{"formula": "BaCuP", "sg": "P-6m2, hexagonal", "xc": "DFT (PBEsol)", "bulk modulus [GPa]": 67}
{"formula": "RbLiWO4", "sg": "I-4, tetragonal", "case": "uniaxial strain ∥ [001]: -3.6%", "xc": "r²SCAN0", "mean atomic volume [Å³ per atom]": 18.1}
{"formula": "NdSF", "sg": "Cmme, orthorhombic", "xc": "N12", "total magnetic moment per atom [Bohr magnetons per atom]": 0.00}
{"formula": "Cu4Ag4Ge", "sg": "I4/mmm", "xc": "optB88-vdW", "remark": "doubtful: it includes the strain energy of another functional's geometry", "formation enthalpy [eV/atom]": 0.12}